- fluorinated wurtzite ZnO(10-10) with 11.9 F per nm², surface Zn atom (bonded to 2 O and F, and to F of the adsorbate; 2.6 Å below the adsorbate-free surface's top heavy atom) beside intact adsorbed MoF6, coverage 0.75 per nm²: r2SCAN ΔSCF on r2SCAN+rVV10 geometries (remark: its lab check passed, but had no case like this; the surface is metastable, as it has a lower form; partly dissociated, with a bond stretched by over 18%; at best metastable, as a reacted form is lower; a bond of the surface opens) Zn 2p3/2 chemical shift referenced to the substrate's own Zn 2p3/2 line 0.93 eV, Zn 2p3/2 BE shift from the substrate line (initial-state part only) 0.48 eV, final-state contribution to the Zn 2p3/2 core-level shift relative to the substrate peak 0.45 eV